DFT results

At the WC level, a sheet of CdI2 (+1.5% biaxial strain in its plane) shows an ionization potential (IP) of 6.37 eV.
At the PBEsol level, a sheet of Hg3AsSe4I (remark: doubtful) shows an ionization potential (IP) of 5.71 eV.
According to PBEsol, a sheet of HfTiS2Se2 (+1.5% equibiaxial in-plane strain) has an ionization potential (IP) of 5.68 eV.
At the PBE level, a sheet of Hf2ZrS4Se2 (+3.2% uniaxial strain along the shortest lattice vector, other dimensions fixed) shows an ionization potential (IP) of 6.15 eV.
At the HSEsol level, a sheet of WSSe (remark: doubtful) shows an ionization potential (IP) of 5.53 eV.
At the HSE06@PBE level, a sheet of lead(II) telluride (PbTe) shows an ionization potential (IP) of 4.47 eV.
According to PBE0@PBE, a sheet of BiSbSe3 (remark: doubtful) has an ionization potential (IP) of 6.34 eV.
According to PBE, a sheet of InSe has an ionization potential (IP) of 5.94 eV.
According to PBE, a sheet of aluminum nitride (AlN) has an ionization potential (IP) of 5.32 eV.
According to HSE06@PBE, a sheet of In3Al2GaO6 (remark: doubtful) has an ionization potential (IP) of 5.55 eV.
At the PBEsol level, a sheet of tungsten disulphide (WS2) (+2.4% equibiaxial in-plane strain) shows an ionization potential (IP) of 5.66 eV.
At the PBEsol level, a sheet of SnZnSe2 (remark: doubtful) shows an ionization potential (IP) of 6.18 eV.
At the PBE level, a sheet of Sn4N4Cl3Br (remark: doubtful) shows an ionization potential (IP) of 6.50 eV.
According to r2SCAN, a sheet of HfPtSSe3 (remark: doubtful) has an ionization potential (IP) of 5.71 eV.
According to LDA, a sheet of TlGaSSe (remark: doubtful) has an ionization potential (IP) of 5.21 eV.
According to PBE, a sheet of molybdenum diselenide (MoSe2) (at the lattice parameters of MoS2) has an ionization potential (IP) of 5.14 eV.
According to r2SCAN+rVV10, a sheet of zirconium nitride bromide (ZrNBr) (-1% equibiaxial in-plane strain) has an ionization potential (IP) of 6.57 eV.
According to HSE06, a sheet of AlBAs2 has an ionization potential (IP) of 5.48 eV.
At the r2SCAN level, a sheet of germanium monoselenide (GeSe) (+0.5% equibiaxial in-plane strain) (remark: doubtful) shows an ionization potential (IP) of 5.91 eV.
According to r2SCAN, a sheet of Ga3Se2S (remark: doubtful) has an ionization potential (IP) of 6.11 eV.
At the PBE level, a sheet of GeBrI (remark: doubtful) shows an ionization potential (IP) of 6.27 eV.
According to PBEsol, a sheet of WMo3O12 (uniaxially strained in-plane by +2%, normal to a shortest lattice vector, remaining dimensions unchanged) (remark: doubtful) has an ionization potential (IP) of 8.06 eV.
According to LDA, a sheet of Ba2SnGeS4 (remark: doubtful) has an ionization potential (IP) of 3.07 eV.
According to HSE06@PBE, a sheet of Ge2SSe has an ionization potential (IP) of 4.87 eV.
At the PBEsol level, a sheet of InGaSSe (remark: doubtful) shows an ionization potential (IP) of 5.90 eV.
According to MS2, a sheet of InGaS2 (uniaxially strained in-plane by +3%, normal to a shortest lattice vector, remaining dimensions unchanged) (remark: doubtful) has an ionization potential (IP) of 6.30 eV.
At the HSE06@PBE level, a sheet of CdHgBr4 (+3.2% uniaxial strain in its plane, at right angles to a shortest lattice vector) shows an ionization potential (IP) of 7.82 eV.
At the WC level, a sheet of GaTe (+6% uniaxial strain in its plane, at right angles to a shortest lattice vector, other dimensions held) shows an ionization potential (IP) of 5.22 eV.
According to LDA, a sheet of NbWReS6 (+1.2% equibiaxial in-plane strain) has an ionization potential (IP) of 5.64 eV.
At the HSE03 level, a sheet of InGaSe2 (remark: doubtful) shows an ionization potential (IP) of 6.38 eV.
According to HSE06@PBE, a sheet of SnBi2Te4 has an ionization potential (IP) of 4.99 eV.
According to LDA, a sheet of SnO (+4.8% uniaxial strain along a shortest lattice vector) has an ionization potential (IP) of 5.66 eV.